Simulation summary

monoclinic vanadia [C2/m] was studied in r²SCAN+rVV10, where its formation energy per atom equals -2.45 eV/atom. When V2O5 (Pmmn) is measured, the formation enthalpy is -1600 kJ/mol (298 K).